Simulation summary

r2SCAN meta-GGA run on Nb4O11Sr (space group P6_322) finished: mean longitudinal optical phonon energy = 81 meV